First-principles data

| formula | case | method | As height above the topmost atoms of the clean surface [Å] | As displacement from the ideal lattice site [Å] | shortest d(As–Si) [Å] | shortest d(As–Zr) [Å] | net charge on arsenic (Bader partitioning) [e] | maximum displacement of the host atoms [Å] |
|---|---|---|---|---|---|---|---|---|
| one As atom replacing one Si atom 5.3 Å under the Si-terminated (021) face of ZrSi2 | cell axes ordered c < a < b | rev-vdW-DF2 | -5.26 | 0.03 | 2.67 | 2.79 | -0.81 | 0.10 |